First-principles data

| formula | symmetry | functional | remark | W$_3$MoS$_6$Te$_2$–W$_3$MoSe$_6$Te$_2$ mixing energy (Pm endmembers as reference) [meV atom⁻¹] |
|---|---|---|---|---|
| monoclinic W$_3$MoSeS$_5$Te$_2$ | Pm | PBE | doubtful: it includes the strain energy of another functional's geometry | 0.478 |